Calculations on trigonal Al<sub>2</sub>Ga<sub>2</sub>NP<sub>3</sub> (space group P3m1) with SevenNet-l3i5+D3(BJ) (machine-learned potential) (remark: without LO-TO splitting) yield a top optical phonon of 510 cm-1.

Calculations on monoclinic ZrHf<sub>3</sub>C<sub>3</sub>N (space group Cm) with DFT-r2SCAN yield a lattice constant a of 5.676 Å, a lattice constant b of 3.277 Å and a lattice constant c of 21.47 Å.

Calculations on cubic V<sub>3</sub>HfN<sub>4</sub> (space group Pm-3m) with DFT-PBEsol yield a volume of 9.3 Å³/atom.

With DFT-PBEsol, we obtain for Sc3HfC2S2 (space group P3m1) a density of states within about 0.2 eV of the Fermi level of 0.255 states/eV per atom, a shear modulus (Hill average) of 108.6 GPa, a Young's modulus (Hill average) of 261.5 GPa, an elastic constant C11 of 288.8 GPa, an elastic constant C12 of 74.64 GPa and an elastic constant C13 of 76.95 GPa.

With vdW-DF2, we obtain for the cubic ZnPtRhSc (110) surface (space group F-43m) (4.4-Å-thick slab) (remark: doubtful: it includes the strain energy of another functional's geometry) a surface energy of 0.99 J/m2.

Calculations on tetragonal AuFrI<sub>2</sub>Cl (space group I4/mmm) with HISS yield a computed band gap of 1.53 eV.

With HSE06+D3, we obtain for a sheet of SnZnS2 (space group Cm) (2 layers) a computed band gap of 2.43 eV.

Calculations on the cubic AgAuSb (110) surface (space group F-43m) (4.5-Å-thick slab) with optB88-vdW (remark: doubtful: it includes the strain energy of another functional's geometry) yield a surface energy of 0.73 J/m2.

Calculations on orthorhombic GeSSe (space group Pmm2) with rVV10 (remark: doubtful: it relaxed to a cell whose proportions differ from the given one's by over 8%; without LO-TO splitting) yield a top optical phonon of 379 cm-1.

With DFT-PBEsol, we obtain for a neutral P vacancy in PBr5 (space group Pbcm) (48-atom cell) a mean outward shift of the defect site's first shell of neighbours of -0.289 Å and a largest shift of a host atom of 3.074 Å.

With DFT-r2SCAN, we obtain for the Pb<sub>Al</sub> defect (next to 6 Al, 4 Co and 4 Cu) in tetragonal Al<sub>5</sub>Cu<sub>2</sub>Ni<sub>2</sub>Co (space group P4mm) (1/20 substitution) (remark: doubtful) a net spin moment of the cell of 3.299 μB.

With DFT-HSE06, we obtain for the In<sub>Sn</sub> defect in rhombohedral Sn<sub>3</sub>Ca<sub>4</sub>GeN<sub>8</sub> (space group R-3m) (1/6 substitution) (remark: doubtful: it includes the strain energy of another functional's geometry) a substitution energy of 1.73 eV.

With SOGGA, we obtain for tetragonal PtCs<sub>3</sub>O<sub>4</sub> (space group I4/mmm) a computed band gap of 0.00 eV.

Calculations on orthorhombic In<sub>2</sub>AgAuTe<sub>4</sub> (space group Fmm2) with DFT-r2SCAN yield a lattice constant a of 9.103 Å, a lattice constant b of 9.108 Å, a lattice constant c of 13.00 Å, a density of 6.439 g/cm³, a mean distance to the nearest neighbour of 2.766 Å and a mean distance from Ag to its 4 nearest neighbours of 2.777 Å.

Calculations on the orthorhombic PbCa<sub>2</sub> (100) surface (space group Pnma) (11.0-Å-thick slab) with vdW-DF2 (remark: doubtful: it includes the strain energy of another functional's geometry) yield a surface energy of 0.51 J/m2.

Calculations on tetragonal Pd<sub>4</sub>VTa<sub>3</sub> (space group I4mm) with rMS-RPBEl (remark: doubtful: it includes the strain energy of another functional's geometry) yield an energy of mixing from TaPd and VPd in the P4/nmm structure of 15.63 meV/atom.

With DFT-PBEsol, we obtain for tetragonal SnGe<sub>7</sub>S<sub>2</sub>Se<sub>4</sub>Te<sub>2</sub> (space group I4mm) a density of 5.692 g/cm³, a mean distance to the nearest neighbour of 2.632 Å, a lattice constant a of 5.668 Å, a lattice constant c of 22.93 Å, a mean distance from Sn to its 5 nearest neighbours of 2.835 Å and a mean distance from Ge to its 5 nearest neighbours of 2.798 Å.

With DFT-HSE06, we obtain for the (100) surface of BaAgBiS3 (space group P21/m) (8.2 Å film) a computed smallest direct gap of 0.888 eV.

With MACE-MPA-0 (machine-learned potential), we obtain for tetragonal CuAg<sub>9</sub> (space group P4/m) a volume of 17.5 Å³/atom.

With DFT-HSE06, we obtain for monoclinic HgSbTeI (space group Cm) a lattice constant a of 12.20 Å, a lattice constant b of 4.284 Å, a lattice constant c of 5.697 Å, a density of 6.470 g/cm³, a mean distance to the nearest neighbour of 2.882 Å and a β of the conventional cell of 96.02 °.

With TASK, we obtain for cubic K<sub>2</sub>Po (space group Fm-3m) (remark: doubtful) a hole mass (harmonic mean over directions) of 3.680 m_e.

With r²SCAN+rVV10, we obtain for the orthorhombic Ni<sub>2</sub>Pt (010) surface (space group Cmcm) (11.0-Å-thick slab) (remark: doubtful: it includes the strain energy of another functional's geometry) a surface energy of 2.47 J/m2.

Calculations on the Nb<sub>Ti</sub> defect in tetragonal FeTiK<sub>2</sub>O<sub>6</sub> (space group P4mm) (1/4 substitution) with r²SCAN+rVV10 yield a density of states within about 0.4 eV of the Fermi level of 0.140 states/eV per atom, a net spin moment of the cell of 10.1 μB and a largest spin moment on one atom of 2.127 μB.

Calculations on the V<sub>Se</sub><sup>0</sup> defect (site 5 of 5) in monoclinic Mo<sub>3</sub>W<sub>2</sub>S<sub>5</sub>Se<sub>5</sub> (space group Cm) (30 atoms per supercell) with HSE06+D3(BJ) yield a computed widest gap near the Fermi level of 0.995 eV and a computed gap between filled and empty levels of 0.995 eV.

Calculations on the F<sub>O</sub> defect (next to 2 U) in cubic U<sub>3</sub>BaK<sub>4</sub>O<sub>12</sub> (space group Im-3m) (1/24 substitution) with EV93 yield a net spin moment of the cell of 1 μB and a largest spin moment on one atom of 0.295 μB.

With DFT-PBEsol, we obtain for SrMg2Ag4 (space group I4/mmm) a lowest optical phonon at the zone centre (negative if imaginary) of 66.81 cm⁻¹.

With DFT-HSE06, we obtain for the hexagonal Rh<sub>3</sub>V (0001) surface (space group P6<sub>3</sub>/mmc) (8.5-Å-thick slab) a work function of 5.11 eV.

Calculations on RhPt5 (space group Cmmm) with DFT-HSE06 yield a computed band gap of 0.00 eV.

With revTPSS, we obtain for orthorhombic Ag<sub>2</sub>BaGeSe<sub>2</sub>S<sub>2</sub> (space group Fmm2) (remark: doubtful: it includes the strain energy of another functional's geometry) an energy of formation of -0.73 eV/atom.

Calculations on the V<sub>Sb</sub><sup>0</sup> defect in rhombohedral Ga<sub>3</sub>InAs<sub>3</sub>Sb (space group R3m) (32-atom supercell, elemental reference states) with DFT-r2SCAN yield a defect formation energy of 0.89 eV.

Calculations on monoclinic ScTe<sub>2</sub> (space group C2/m) with r²SCAN-L yield a density of states within about 0.4 eV of the Fermi level of 0.359 states/eV per atom.

With HISS, we obtain for Mn substituting for Ni in CuNiIrS4 (space group Imma) (1 in 4) a net spin moment of the cell of 3 μB and a largest spin moment on one atom of 3.583 μB.